Within B2GP-PLYP-D3(BJ)//ωB97X-D3(BJ), gaseous AlMe2(iPr-amd) (name: (N,N'-diisopropylacetamidinato)dimethylaluminium) (remark: not checked against measurements) is found to have an IE_v of 7.86 eV and an adiabatic IP of 7.57 eV.
gaseous V(iPr)Cl3 (name: trichloro(isopropyl)vanadium) was studied in B2GP-PLYP-D3(BJ)//ωB97X-D3(BJ) (remark: not checked against measurements; spin-contaminated; this method's vertical and adiabatic electronic energies are in an impossible order, so at least one is poor), where its IE_v equals 7.83 eV and its adiabatic IE with rearrangement upon ionization equals 8.16 eV.
Within CCSD(T)//ωB97X-D3(BJ), gaseous ScCl3(NCMe) (name: (acetonitrile)trichloroscandium) (remark: not checked against measurements) is found to have an IE_v of 10.74 eV, an adiabatic IP of 9.92 eV, a vertical electron affinity of -0.03 eV, an adiabatic electron affinity (AEA) for forming the rearranged anion of 1.37 eV and an E(neutral) − E(anion) at the rearranged anion geometry of 3.22 eV.
Within PBE0-D3(BJ)//ωB97X-D3(BJ), gaseous Zr(NHMe)(NMe2)3 (name: tris(dimethylamido)(methylamido)zirconium) (remark: not checked against measurements) is found to have an IE_v of 7.03 eV and an adiabatic IP of 6.61 eV.
Within B2GP-PLYP-D3(BJ)//ωB97X-D3(BJ), gaseous NiF(iPr-amd) (name: (N,N'-diisopropylacetamidinato)fluoronickel) (remark: not checked against measurements; an electronic state is unsure) is found to have an IE_v of 7.92 eV and an anion vertical detachment energy of 1.85 eV.
Within ωB97M-V//ωB97X-D3(BJ), gaseous MnCp(CO)2(CNMe) (name: dicarbonyl(cyclopentadienyl)(methyl isocyanide)manganese) (remark: not checked against measurements; the double hybrid and the other functionals disagree) is found to have an IE_v of 6.76 eV and an adiabatic IP of 6.38 eV.
Within CCSD(T)//ωB97X-D3(BJ), gaseous AuCl(PF3) (name: chloro(trifluorophosphine)gold) (remark: not checked against measurements) is found to have an IE_v of 10.40 eV, an adiabatic IP of 10.25 eV, a vertical electron affinity of 0.25 eV, an adiabatic electron affinity EA_ad of 0.89 eV and an anion vertical detachment energy of 3.80 eV.
gaseous HfF4(OH2) (name: aquatetrafluorohafnium) was studied in CCSD(T)//ωB97X-D3(BJ) (remark: not checked against measurements), where its IE_v equals 14.27 eV, its vertical electron affinity equals 0.16 eV, its adiabatic electron affinity (anion is a weakly bound complex of fragments) equals 0.13 eV and its vertical detachment energy (VDE) of the anion as a loosely bound fragment complex equals 2.58 eV.
Within ωB97M-V//ωB97X-D3(BJ), gaseous VEt3(OH) (name: triethyl(hydroxo)vanadium) (remark: not checked against measurements) is found to have an IE_v of 7.25 eV, an adiabatic IP of 6.90 eV, a vertical electron affinity of 0.89 eV, an adiabatic electron affinity EA_ad of 1.47 eV and an anion vertical detachment energy of 1.91 eV.
Within ωB97M-V//ωB97X-D3(BJ), gaseous Y(NH2)(NMe2)2 (name: amidobis(dimethylamido)yttrium) (remark: not checked against measurements) is found to have an IE_v of 7.54 eV, an adiabatic IP of 6.98 eV, an adiabatic electron affinity EA_ad of 0.24 eV and an anion vertical detachment energy of 0.50 eV.
Within r2SCAN-D4//ωB97X-D3(BJ), gaseous S(OtBu)2 (name: bis(tert-butoxo)sulfur) (remark: not checked against measurements) is found to have an IE_v of 7.76 eV, an adiabatic IP of 7.20 eV, an adiabatic electron affinity EA_ad of 0.35 eV and an anion vertical detachment energy of 2.35 eV.
gaseous IrS2 (name: iridium disulfide) was studied in r2SCAN-D4//ωB97X-D3(BJ) (remark: not checked against measurements; this method's vertical and adiabatic electronic energies are in an impossible order, so at least one is poor), where its IE_v equals 8.93 eV.